First-principles data

solid Al(C17H30N3)(Me)2 (C17H30N3 has SMILES C1CCC(N=C([N-]C2CCCCC2)N2CCCC2)CC1), molecular crystal, space group Pbcn, 4 formula units per primitive cell / rev-vdW-DF2 / d_avg(Al–N) 1.945 Å / d_avg(Al–C) 1.987 Å / nearest H–H distance between neighbouring molecules 1.96 Å / intermolecular d_min(N···H) 2.70 Å / intermolecular d_min(C···H) 2.84 Å / intermolecular d_min(Al···C) 4.27 Å
solid Al(C14H26N3)(Me)2 (C14H26N3 has SMILES CC(C)(C)NCc1ccc(CNC(C)(C)C)[n-]1), molecular crystal, space group P-1, 2 formula units per primitive cell / rev-vdW-DF2 / d_avg(Al–N) 2.114 Å / d_avg(Al–C) 1.991 Å / intermolecular d_min(C···H) 2.48 Å / nearest H–H distance between neighbouring molecules 2.14 Å / nearest C–C distance between neighbouring molecules 3.50 Å
solid Al(C4H14BN2)2H (C4H14BN2 has SMILES CN(C)[BH2-]N(C)C), molecular crystal, space group Pnn2, 2 formula units per primitive cell, an ordered model of a disordered crystal / rev-vdW-DF2 / d_avg(Al–N) 2.035 Å / nearest H–H distance between neighbouring molecules 2.17 Å / intermolecular d_min(B···H) 3.09 Å / intermolecular d_min(C···H) 3.03 Å
solid Al2(NEt2)2H4, molecular crystal, space group P21/c, 2 formula units per primitive cell / rev-vdW-DF2 / d_avg(Al–N) 1.969 Å / nearest H–H distance between neighbouring molecules 2.18 Å / intermolecular d_min(C···H) 2.94 Å / nearest C–C distance between neighbouring molecules 3.97 Å / intermolecular d_min(Al···C) 4.18 Å